Simulation summary

compound	case	theory	remark	calculated thin-slab bandgap (before the etch step, surface states included) [eV]	pre-reaction highest occupied energy level of the slab with respect to vacuum [eV]	vacuum-referenced lowest unoccupied eigenvalue of the slab prior to the step [eV]	calculated electronic band gap of the thin slab model at the end of the step, including surface states, with any evolved gas removed [eV]	highest occupied eigenvalue of the reacted slab, referenced to the vacuum level, with no gas-phase products present [eV]	vacuum-aligned lowest unoccupied level of the product slab, free of gaseous products [eV]
amorphous SiO2 with 1.4 free OH per nm²	etch step (*O)Si(OH)3 + H2O(g) + H2O(g) → *OH + H2O(g) + Si(OH)4(g) (H2O breaking the last Si-O back bond, with a second H2O as the proton's relay; once the site has reacted with 2 H2O), at the Si that starts bonded to O at 1.62, O at 1.63, O at 1.63 and O at 1.64 Å, whose 1.64 Å bond breaks, 1.45 nm² cell	HSE06-D3(BJ)//r2SCAN+rVV10	one patch of a glass that a learned potential made; one site of one small amorphous model; the surface is metastable, as it has a lower form	7.07	-9.01	-1.94	7.13	-8.96	-1.84